Task: estimate the r2SCAN result for TiSi2 (space group Fddd) (C54 structure, axes b < a < c, in biaxial tension in (001), equal strains in the plane, free along its normal).
Answer: length of the most stretched Si–Si bond at 0% biaxial strain 2.678 angstrom, length of the most stretched Si–Si bond at 0.8% biaxial strain 2.700 angstrom, length of the most stretched Si–Si bond at 2% biaxial strain 2.733 angstrom, length of the most stretched Si–Si bond at 4% biaxial strain 2.797 angstrom, length of the most stretched Si–Si bond at 6% biaxial strain 2.876 angstrom and length of the most stretched Si–Si bond at 8% biaxial strain 2.967 angstrom

Task: estimate the rev-vdW-DF2 result for the Al–Cl scission step Al(C5H7O2)Cl* → Al(C5H7O2)* + Cl* (C5H7O2 = acetylacetonate) on Al/Sc-terminated Al3Sc(111) (acac: acetylacetonate) (remark: this method missed its lab check; an earlier saddle may be higher).
Answer: barrier height from the adsorbed reactant to the transition state 0.35 eV

Task: estimate the harmonic transition-state theory on RPBE//rev-vdW-DF2 result for scission of surface-bound CH3N(CH)CH into surface-bound CH3NCH and CH on the Al/Rh termination of RhAl(110).
Answer: base-10 logarithm of the forward reaction rate constant in s⁻¹ at 200 °C 3.3, base-10 logarithm of the forward reaction rate constant in s⁻¹ at 300 °C 5.1, base-10 logarithm of the forward reaction rate constant in s⁻¹ at 400 °C 6.4 and common logarithm of the rate constant of the back reaction in s⁻¹ per site, at 300 °C and unit coverages 4.4

Q: What does r2SCAN give for a substitutional boron impurity at the silicon site paired with the carbon self-interstitial in 4H-SiC (space group P63mc, #186) (4H polytype, charge -1, Cs symmetry, local vibrational mode: the highest of 3, shared by the defect's B and C)?
A: The harmonic vibrational frequency shift on substituting ¹³C for the defect's ¹²C is -24.4 1/cm and the ¹¹B→¹⁰B isotope shift of the harmonic frequency for the defect's B atom is 32.4 1/cm.

Q: What does rev-vdW-DF2 give for on Ru(10-11), the step SiHOC(CH3)(CHC(CH3)(O))(a) → acac(a) + SiH(a) (acac: acetylacetonate) (remark: this method missed its lab check)?
A: The barrier height from the adsorbed reactant to the transition state is 0.34 eV.

Task: estimate the PBE0-D3(BJ)//ωB97X-D3(BJ) result for gaseous Ta(O)H2⁺ (singlet, cation of: dihydridooxotantalum).
Answer: E(triplet) − E(singlet) 0.19 eV

Q: What does r2SCAN+rVV10 give for P42/nmc-phase HfO2 whose cation sites are 6.25% In and whose O sites are 1.56% vacant, the vacancies compensating the dopant (in-plane lattice fixed to the polar phase's (001) plane at -2% biaxial strain, most stable orientation of this phase, one Hf30In2O63 special quasirandom structure) (remark: not checked against measurements; the tetragonal cell is distorted, and is tetragonal only on average)?
A: The average ion-clamped dielectric constant ε_∞ is 4.72.

Task: estimate the RPBE//rev-vdW-DF2 result for scission of surface-bound Ir(C2H4)F5 into surface-bound IrF5 and C2H4 on the Al/Ir termination of IrAl(110) (remark: only an estimate, as no saddle converged).
Answer: barrier height from the adsorbed reactant to the transition state 0.37 eV

Q: What does ωB97M-V//ωB97X-D3(BJ) give for the gas-phase dissociative electron attachment e⁻ + SnF(dmamp) → Sn(dmamp) + F⁻ (dmamp: 1-dimethylamino-2-methyl-2-propoxo) (remark: not checked against measurements)?
A: The 0 K thermochemical threshold energy is 2.20 eV.

Q: What does transition-state theory on r2SCAN+rVV10 give for the reaction N-H* + SiMe3(NMe2) → N-SiMe3* + HNMe2 (SiMe3(NMe2) = (dimethylamino)trimethylsilane) on Si(100)-(2×1) surface with one NH2 and one H per dimer and all NH2 groups aligned on one side of the row (at a gas pressure of 10 Pa, in a 1.18 nm² simulation cell) (remark: not checked against measurements)?
A: The E_a for desorption of the gaseous product (Arrhenius, 250 °C) is 0.30 eV, the log10 of the pre-exponential of the product desorption step in s⁻¹ at 250 °C is 15.6 and the common logarithm of k_des in s⁻¹ for the volatile product at 250 °C is 12.8.

Q: What does RPBE on rescaled rev-vdW-DF2 geometries give for inward transport of hydrogen atoms at the (110)-oriented molybdenum surface (14.3 at./nm² of adsorbed H (8 per simulation cell), weakest-bound atom migrating from the shallower (≤ 2.15 Å) to the deeper (2.15–4.3 Å) subsurface region, most stable site in each, others as surface spectators) (remark: not checked against measurements)?
A: The E_a (overall, without ZPE) is 0.42 eV.

Task: estimate the HSE06 on r2SCAN+rVV10 geometries result for the (10-10) 180° domain wall in wurtzite ZnO (zigzag-type domain wall, IDB* configuration, strained biaxially by -3% transverse to the polar axis) (remark: not checked against measurements).
Answer: E_DW 168.6 mJ/m² and domain-wall motion barrier per unit wall area 337.0 mJ/m²

Q: What does LDA give for zinc blende Ga0.75Sc0.25N doped with 8.33% In on the cation sites (σ = 0, single SQS configuration, Ga32Sc12In4N48) (remark: not checked against measurements)?
A: The energy relative to the wurtzite phase is 47.8 meV per formula unit.

Q: What does r2SCAN+rVV10 give for single Ca atom on suspended graphene with a one-ring pore (six C atoms removed) and O substituted at its 6 rim sites (at its landing site) (remark: this method missed its lab check)?
A: The perpendicular distance from the mid-plane of the sheet is 0.00 angstrom.

Q: What does PBEsol on rescaled r2SCAN geometries give for cubic RuAl (space group Pm-3m, #221) (remark: not checked against measurements)?
A: The bulk ballistic conductance per unit area along [001] at 300 K is 1.28 ×10¹⁵ S/m².

Q: What does r2SCAN give for a single N-for-O substitution in an amorphous oxide with cation composition In:Ga:Zn = 1:1:4 (charge 0, with N bonded to Zn at 1.91 Å, Zn at 1.95 Å, Zn at 1.96 Å, In at 2.19 Å) (remark: a learned potential made the glass)?
A: The Bader charge of that N is -1.23 e.

Task: estimate the DLPNO-CCSD(T)/CBS//B3LYP-D4 plus ωB97M-V/SMD solvation result for the aqueous cleavage of the B-O bond of B(OH)2-OH by H2O2 (keeping its O-O bond) (3 further explicit waters, etchant at 1 mol/L, associative path) (remark: this method missed its lab check).
Answer: Gibbs energy change ΔG for forming the prereaction complex from the separated reactants at 25 °C 27.9 kJ/mol, ΔG of the first intermediate (adduct) vs. separated reactants at 25 °C 69.4 kJ/mol, Gibbs free energy of the second intermediate (adduct) relative to the separated reactants at 25 °C 50.5 kJ/mol, G(TS3, B-O breaking) − ΣG(isolated reactants) at 25 °C 56.9 kJ/mol and G(product complex) − G(separated reactants) at 25 °C 31.0 kJ/mol

Task: estimate the r2SCAN-D4//ωB97X-D3(BJ) result for the Fe⁺ + O + 2e⁻ channel of gas-phase FeO electron ionization (remark: not checked against measurements; the double hybrid and the other functionals disagree; a ground state's spin is unsure).
Answer: 0 K thermochemical threshold energy 12.68 eV

Task: estimate the r2SCAN result for Sc-substituted polar orthorhombic ZrO2 with Sc on 6.25% of cation sites and 1.56% of the O sites vacant to compensate it (ε = +2% (biaxial), (111) film, Zr30Sc2O63 SQS supercell, uniform P reversal along the tetragonal-mediated path) (remark: the same calculation in r2SCAN+rVV10 missed its lab check; real films switch at far lower fields).
Answer: intrinsic E_c from the steepest slope of the path (forward) 5.2 MV/cm and ideal coercive field from the steepest point of the switching energy profile, backward 5.6 MV/cm

Q: What does CCSD(T)//ωB97X-D3(BJ) give for the gas-phase ion-pair formation e⁻ + SnMeBr2 → SnMeBr⁺ + Br⁻ + e⁻ (remark: not checked against measurements)?
A: The 0 K thermochemical threshold energy is 7.16 eV.

Task: estimate the PBEsol on r2SCAN+rVV10 geometries result for an MFM capacitor at V = 0 (film: Pca21 ZrO2 (001), both electrodes: Mo (110)) (t = 6 cation planes, Mo (bcc) strained to film, abrupt, single-domain, P relative to Fm-3m fluorite) (remark: the same calculation in HSE06 missed its lab check; the film is so thin that its interfaces distort its middle).
Answer: electron barrier height for polarization directed away from the interface 1.18 eV, Schottky barrier for electrons Φ_Bn (P toward the contact) 1.08 eV, Φ_p (P pointing away from the interface) 2.70 eV and E_F − E_V at the interface that the polarisation points towards 2.80 eV

Q: What does HISS give for a substitutional copper impurity at the hafnium site in monoclinic HfZrO4 (space group Pc, #7) (net magnetization 3 μB (q = 0), 2 μB (q = -1)) (remark: the same atoms are lower as another defect; the spin is unsure; a lower electronic state was found; such values missed their lab check)?
A: The E(q = 0, R_eq of q = -1) − E(q = 0, R_eq of q = 0) is 1.35 eV, the Huang-Rhys parameter for charge state 0, from the relaxed geometry of charge state -1 is 43, the ħΩ (charge 0, 0/-1 configuration coordinate) is 27 meV, the E(q = -1, R_eq of q = 0) − E(q = -1, R_eq of q = -1) is 1.23 eV, the Huang-Rhys parameter for charge state -1, from the relaxed geometry of charge state 0 is 37 and the ħΩ (charge -1, 0/-1 configuration coordinate) is 28 meV.

Task: estimate the binary-encounter-Bethe (BEB) theory on Hartree-Fock orbitals with an ωB97M-V threshold result for gaseous SiMe3(vinyl) (name: vinyltrimethylsilane) (remark: not checked against measurements).
Answer: 70 eV total electron ionisation (EI) cross-section 16.6 Å², 100 eV total electron ionisation (EI) cross-section 16.1 Å², 200 eV total electron ionisation (EI) cross-section 12.5 Å², 500 eV total electron ionisation (EI) cross-section 7.23 Å² and 1000 eV total electron ionisation (EI) cross-section 4.35 Å²

Task: estimate the LC-ωPBE-D3(BJ)/SMD//B3LYP-D4 result for the aqueous cleavage of the Al-N bond of [Al(OH)3-NH2]⁻ (a cluster model of AlN in an alkali) by F⁻ (1 M etchant, 3 more waters treated explicitly, bond from the metal to the incoming group forms first) (remark: this method missed its lab check; the change with temperature is unreliable; continuum solvation is poor at so high a charge; the metal has fewer neighbors than in many solids, so may react far more easily than its film; the metal may hold too few waters; ωB97M-V's barriers on metals are below measured ones).
Answer: base-10 logarithm of the per-bond Eyring rate in s⁻¹ at 80 °C and an etchant concentration of 1 mol L⁻¹ 5.6

Task: estimate the rev-vdW-DF2//r2SCAN+rVV10 result for the reaction [C2H5S]* + Hf(NMe2)4 → NMe2* + [C2H5S]Hf(NMe2)3 (Hf(NMe2)4 = tetrakis(dimethylamido)hafnium) at a full inhibitor layer of ethanethiol (bound by EtSH → C2H5S* + ½ H2; 6.1 per nm²), less one molecule per cell, on bare Cu(111) slab (1.48 nm² of surface per supercell) (remark: not checked against measurements).
Answer: overall reaction energy, separated reactants to separated products 1.20 eV

Q: What does ωB97M-V//r2SCAN+rVV10 give for the etch step (*Si)2(*SiH)GeF + HF(g) + H2O(g) → (*Si)(*SiH)GeF2 + *SiH + H2O(g) (HF breaking the Ge-Si back bond, with H2O as the proton's relay) on Si0.5Ge0.5(100)-(2×1), with one H on each dimer atom (at a site where one Ge atom starts bonded to F at 1.76, Si at 2.40, Si at 2.41, Si at 2.45 Å, 1.22 nm² cell) (remark: not checked against measurements; one random arrangement of the alloy)?
A: The initial-state coadsorption energy E_coads for both molecules (negative values indicate binding) is -1.00 eV.

Task: estimate the HSE06 on r2SCAN geometries result for an O atom (bonded to 3 Ga at 1.85 to 1.94 Å) in amorphous oxide with a metal composition of In:Ga:Zn = 1:3:2 (sample 1, generated by quenching, no defect introduced) (remark: such values missed their lab check; a learned potential made the glass).
Answer: ¹⁷O quadrupole coupling constant (C_Q) 5.30 MHz

Task: estimate the ωB97X-D3(BJ) result for gaseous Pt(PF3)4⁺ (doublet, cation of: tetrakis(trifluorophosphine)platinum).
Answer: Pt Hirshfeld charge 0.09 e, Hirshfeld charge on each trifluorophosphine ligand 0.23 e, Hirshfeld spin population on the Pt atom 0.43 and Hirshfeld spin population on each trifluorophosphine ligand 0.14

Task: estimate the HSE06 on r2SCAN geometries result for an O atom (bonded to 1 Ga and 2 Zn; 3.65 Å from the defect) at interstitial H (charge -1; as a hydroxyl; nearest metals Ga at 2.4 Å, Ga at 2.4 Å, Ga at 2.5 Å, Ga at 2.5 Å and Ga at 2.6 Å) in amorphous ternary oxide containing gallium and zinc in a mole ratio of 2 to 1 (remark: such values missed their lab check; a learned potential made the glass; metals trap two of the electrons, and in HSE06 such forms are almost never as stable as charge +1).
Answer: ¹⁷O quadrupole coupling constant (C_Q) 5.55 MHz

Q: What does DD-RSH-CAM + a hydrogenic model with r2SCAN's band mass give for Si on B's site in cubic BAs (space group F-43m) (remark: this method missed its lab check)?
A: The (0/+) donor level above the valence band is 1.75 eV and the (0/+) donor level below the conduction band is 0.05 eV.

Q: What does r2SCAN+rVV10 give for the etch step HF(g) → F (on 1 Al) + H (on 1 O) (HF splitting its H-F bond, starting over Al and O) on amorphous Al2O3 with 7.2 × 10¹⁴ F atoms/cm² (simulation box with 1.11 nm² in-plane area) (remark: one patch of a glass that a learned potential made; the surface is metastable, as it has a lower form)?
A: The scissile F–H bond length in the transition structure is 1.06 angstrom and the lower bound on the wavenumber of the unstable (imaginary) mode at the TS is 316 1/cm.

Q: What does LAK on r2SCAN geometries give for an O atom (bonded to 4 Zn; 2.79 Å from the defect) at an O vacancy holding one H (charge -1; as H on metal; the missing O was bonded to 1 Ga and 3 Zn; nearest metals Zn at 1.4 Å, Zn at 1.9 Å, Zn at 2.0 Å, Ga at 2.3 Å and Zn at 3.3 Å) in amorphous ternary oxide containing gallium and zinc in a mole ratio of 1 to 5 (remark: such values missed their lab check; a learned potential made the glass; it may ionize in a larger cell; metals trap two of the electrons, and in HSE06 such forms are almost never as stable as charge +1)?
A: The ¹⁷O quadrupole coupling constant (C_Q) is 1.63 MHz.